Simulation summary

DFT (r2SCAN) run on calcium carbodiimide (10-14) surface [R-3m, no. 166], N termination above CaC finished: offset of occupied surface levels above the VB edge = 0.70 eV, isotropic part of the surface stress tensor (positive for tension) = -1.0 N/m
DFT (r2SCAN) run on rubidium hexafluorotitanate(IV) [P63mc, no. 186], neutral Rb monovacancy (V_Rb), Wyckoff position 2b at (1/3, 2/3, 0.23), in the Rb-rich limit finished: formation enthalpy = 7.79 eV
r²SCAN+rVV10 with HSE06 band edges run on zinc telluride, Ti dopant on a Zn site (Ti_Zn), growth conditions most conducive to defect formation finished: ΔE_f(q = +2) with the Fermi energy at the VBM = 0.18 eV, ΔE_f(q = +1) with the Fermi energy at the VBM = 0.33 eV, ΔE_f(q = 0) with the Fermi energy at the VBM = 1.10 eV, ΔE_f(q = -1) with the Fermi energy at the VBM = 3.59 eV
r²SCAN with HSE06 band edges run on monoclinic perovskite bismuth scandium oxide, Cl dopant on an O site (Cl_O), 8f (0.16, 0.46, 0.37), growth conditions giving the lowest defect formation energy finished: ΔE_f(q = +1) with the Fermi energy at the VBM = -0.31 eV, ΔE_f(q = 0) with the Fermi energy at the VBM = 3.05 eV, ΔE_f(q = -1) with the Fermi energy at the VBM = 6.87 eV
DFT (r2SCAN) run on SbP2O6 (110) surface [Cmcm, no. 63], SbO termination above O finished: work function Φ = 3.97 eV
r²SCAN with HSE06 band edges run on strontium metavanadate [C2/m, no. 12], Li dopant on a Sr site (Li_Sr) (remark: further charges may be stable; The perfect crystal gains by a distortion that a defect or a carrier set off in another calculation, so it is probably unstable at 0 K, and these numbers are for the undistorted form) finished: transition level ε(1+/2+) measured from the VBM = 1.33 eV, transition level ε(1+/2+) measured down from the CBM = 2.67 eV, transition level ε(1−/1+) measured from the VBM = 1.35 eV, transition level ε(1−/1+) measured down from the CBM = 2.64 eV
r²SCAN with HSE06 band edges run on HgAg2GeS4 [Pc, no. 7], F dopant on a S site (F_S), Wyckoff 2a (0.37, 0.33, 0.27), at the chemical potential limit that most favors the defect finished: defect formation energy E^f for a mid-gap Fermi level = 0.40 eV
DFT (r2SCAN) run on ScCuBaS3 (011) surface [Cmcm, no. 63], Cu termination above 2 S, from the bulk band edges finished: EA = 4.06 eV
r²SCAN+U run on NbVO4 [C2/m], (010) surface, ending in NbVO4 over NbVO4 finished: surface energy γ = 1.00 J m-2
r²SCAN+rVV10 run on SeOF [P1, no. 1] finished: formation enthalpy = -1.02 eV per atom
DFT (r2SCAN) run on SnHfSrBaO6 (100) surface [F-43m, no. 216], HfSnO4 termination above BaSrO2, from the bulk band edges finished: IP = 5.76 eV
DFT (r2SCAN) run on Sn2Ni4Sr [I4/mcm, no. 140], dilute solid solution of manganese (remark: it replaces Ni) finished: enthalpy of solution at saturation = 0.82 eV, volume change of the host lattice = 6.8 Å³ per solute atom, magnetic moment m of the solute = 3.6 μ_B